melt-quenched amorphous InGaZnO4 (quench rate 270 K/ps), O atom (bonded to 2 In and 1 Zn; 3.97 Å from the defect) at an O vacancy (charge +2; the missing O was bonded to 2 In and 1 Zn; nearest metals Zn at 2.0 Å, In at 2.0 Å, In at 2.6 Å, Ga at 3.1 Å and Ga at 3.2 Å) by r²SCAN (remark: not checked against measurements; a learned potential made the glass; without the cell's charged background, about 0.2 eV higher per unit of positive charge; with the core hole its sign may differ) -> initial-state chemical shift of the O 1s binding energy from its mean in the defect-free film -0.42 eV, initial-state O 1s core-level binding energy shift relative to the same atom in the defect-free structure 0.00 eV